Simulation summary

When the (11-21) surface of Ni2Ge (P-62m) (no spin) is calculated with DFT-PBEsol, the E<sub>surf</sub> is 1.63 J m⁻².
When CuMg<sub>2</sub>InSe<sub>4</sub>(20-1) surface (Cm) is calculated with r2SCAN+rVV10, the E<sub>surf</sub> is 0.55 J m⁻².
We ran DFT-r2SCAN on TlScHfSe<sub>4</sub>(102) surface (Pnma) and found that its E<sub>surf</sub> is 0.36 J m⁻².
We ran DFT-r2SCAN on CuV<sub>2</sub>O<sub>6</sub>(100) surface (P-1) (remark: perhaps lowered by a distortion) and found that its E<sub>surf</sub> is 0.58 J m⁻².
We ran DFT-r2SCAN on MgAl<sub>2</sub>GeN<sub>4</sub>(102) surface (I-42m) and found that its E<sub>surf</sub> is 2.26 J m⁻².
We ran DFT-r2SCAN on inverse spinel MgIn<sub>2</sub>O<sub>4</sub>(001) surface (Imma) (remark: may be polar) and found that its E<sub>surf</sub> is 1.51 J m⁻².
We ran DFT-r2SCAN on B<sub>4</sub>As<sub>3</sub>P(114) surface (I-42m) (remark: may be polar) and found that its E<sub>surf</sub> is 1.95 J m⁻².
We ran DFT-r2SCAN on Cs<sub>2</sub>SrI<sub>4</sub>(101) surface (Pbam) and found that its E<sub>surf</sub> is 0.16 J m⁻².
When Ca<sub>18</sub>Mg<sub>5</sub>PtO<sub>24</sub>(11-1) surface (P-1) is calculated with DFT-r2SCAN, the E<sub>surf</sub> is 1.15 J m⁻².
When Sc<sub>2</sub>Hf<sub>2</sub>TaSi<sub>3</sub>(312) surface (Cmcm) is calculated with DFT-PBEsol, the E<sub>surf</sub> is 1.81 J m⁻².
When LaReO<sub>4</sub>F<sub>2</sub>(100) surface (P2<sub>1</sub>/c) is calculated with r2SCAN+rVV10, the E<sub>surf</sub> is 0.42 J m⁻².
We ran DFT-r2SCAN on the (112) surface of Zn2GeTe4 (I-4) (remark: may be polar) and found that its E<sub>surf</sub> is 0.43 J m⁻².